{"compound": "bare C54-TiSi2(001) versus amorphous SiO2 with 4.1 OH per nm²", "system": "initial uptake of HfCl4 after the inhibitor acetylacetone (enol) (100 Pa; a full layer wherever it stays), precursor at 10 Pa", "method": "transition-state theory on rev-vdW-DF2//r²SCAN+rVV10 (no better than guessing on published processes)", "remark": "this method missed its lab check on sticking probabilities; first steps on ideal surfaces, not a film's selectivity; one patch of a glass that a learned potential made; the limits are for a further step that takes 1 s or no time; the slab has a lower form; this approach missed its lab check on selectivity; uptake on TiSi2(001) may be too high", "lower limit of the base-10 logarithm of the rate of uptake on TiSi2(001) relative to that on SiO2 at 150 °C": -21.5, "lower limit of the base-10 logarithm of the rate of uptake on TiSi2(001) relative to that on SiO2 at 250 °C": -20.4, "lower limit of the base-10 logarithm of the rate of uptake on TiSi2(001) relative to that on SiO2 at 350 °C": -19.3, "log10(r_TiSi2(001)/r_SiO2) upper bound (150 °C)": -13.0, "log10(r_TiSi2(001)/r_SiO2) upper bound (250 °C)": -11.0, "log10(r_TiSi2(001)/r_SiO2) upper bound (350 °C)": -9.3}